Simulation summary

Q: What does r²SCAN+U give for NiLiF4 in Cmc21?
A: The ρ is 3.50 g cm⁻³.

Task: estimate the r²SCAN0 result for ScLiRb2F6 in Fm-3m.
Answer: cell volume per atom 14.2 Å³ per atom

Q: What does PBE give for UNSe in P4/nmm?
A: The computed E_gap is 0.00 eV.

Task: estimate the r2SCAN result for palladium triphosphide (PdP3) in Im-3.
Answer: ρ 4.84 g cm⁻³, energy relative to competing phases 81 meV atom⁻¹, cohesive energy 3.86 eV/atom and electronic DOS g(EF) 0.48 per eV per atom
Experimentally, it has a density of 5.787 g/cm³ (x-ray).

Q: What does r²SCAN+rVV10 give for PbAgBr3 in R-3?
A: The net magnetic moment μ is 0.00 Bohr magnetons per atom.

Task: estimate the PBE result for B2 AlPd in Pm-3m.
Answer: cell volume per atom 14.6 Å³ per atom

Task: estimate the PBE result for Hf3Zr2IrSb3 in P63/mcm.
Answer: ρ 11.09 g cm⁻³, energy relative to competing phases 60 meV atom⁻¹, cohesive energy 5.86 eV/atom and electronic DOS g(EF) 0.88 per eV per atom

Task: estimate the r2SCAN result for Ta4Li3S8 in P-3m1.
Answer: ρ 6.67 g cm⁻³, energy relative to competing phases 24 meV atom⁻¹, cohesive energy 5.42 eV/atom and electronic DOS g(EF) 0.17 per eV per atom

Task: estimate the r2SCAN result for Cs2Cu3CdSe4 in P42/mcm.
Answer: cell volume per atom 25.7 Å³ per atom

Q: What does HSE06 give for Tm2Ba3O6 in Cmcm?
A: The cell volume per atom is 18.1 Å³ per atom.

Q: What does PBE give for CoFeP in P4/nmm?
A: The net magnetic moment μ is 0.64 Bohr magnetons per atom.

Task: estimate the r2SCAN result for AlReWSi3 in P4mm.
Answer: ρ 9.90 g cm⁻³, cohesive energy 5.91 eV/atom and electronic DOS g(EF) 0.08 per eV per atom